* willemite-II N4Si3, neutral interstitial lithium atom, N-rich case, periodic cell with 28 atoms: SevenNet-0+D3(BJ) (machine-learned potential) ΔEf 1.92 eV
* face-centered cubic Pd, neutral interstitial nitrogen atom, 27-atom cell, chemical potentials of the pure elements: PBEsol ΔEf 1.33 eV
* HfSSe (space group P3m1), neutral S interstitial, 27-atom cell, from the pure elements: LAK (remark: doubtful: it includes the strain energy of another functional's geometry) ΔEf 2.61 eV
* trigonal CdHgS4Zn2 (space group P3m1, trigonal), neutral cadmium antisite on the mercury site, 32-atom cell, chemical potentials of the pure elements: PBEsol ΔEf -0.88 eV
* hexagonal TaTe4W (space group P-6m2, hexagonal), neutral tellurium monovacancy (next to 3 Ta), 24-atom cell, chemical potentials of the pure elements: PET-OMAD-S (machine-learned potential) (remark: doubtful: it includes the strain energy of another functional's geometry) ΔEf 2.54 eV
* beta1-NiZn, neutral zinc antisite on the nickel site, Zn-rich case, periodic cell with 32 atoms: r2SCAN+rVV10 (remark: doubtful: it includes the strain energy of another functional's geometry) ΔEf 0.07 eV
* rhombohedral C2TlV (space group R3m, rhombohedral), neutral native thallium interstitial, 28-atom cell, chemical potentials of the pure elements: PBE ΔEf 1.75 eV
* monoclinic BaPt2Sb6Sr (space group C2, monoclinic), neutral platinum monovacancy (site 1 of 2), 30-atom cell, chemical potentials of the pure elements: PBEsol (remark: doubtful: it includes the strain energy of another functional's geometry) ΔEf 0.88 eV